* thermal ALD of Pt on Pt(111) from Pt(CH3)3Cp, then N2H4, doses: 10 Pa for 2 s then 100 Pa for 10 s, with 5 s purges: a mean-field microkinetic model on r²SCAN+rVV10//rev-vdW-DF2 (worse than guessing on published processes) (remark: this model missed its lab check; the precursor already loosens a ligand as it lands; the model has no sink for the precursor's carbon, so any that stays limits growth; no growth of Pt, with solid C favoured; that may be false, as this functional puts deposition too far uphill) net Pt growth per cycle (100 °C) 0.13 atoms/nm²
* thermal ALD of PtSi on Si-terminated PtSi(011) (axes b < a < c) from Pt(CH3)3Cp, then SiH3Cl, doses: 10 Pa for 2 s then 100 Pa for 10 s, with 5 s purges: a mean-field microkinetic model on r²SCAN+rVV10//rev-vdW-DF2 (worse than guessing on published processes) (remark: this model missed its lab check; the model has no sink for the precursor's carbon, so any that stays limits growth; saturation is unsure, as dense layers rebuild the surface; no growth of PtSi; that may be false, as this functional puts deposition too far uphill) net Pt growth per cycle (100 °C) 0.00 atoms/nm², net Si growth per cycle (100 °C) 0.00 atoms/nm², net Pt growth per cycle (200 °C) 0.00 atoms/nm², net Si growth per cycle (200 °C) 0.00 atoms/nm²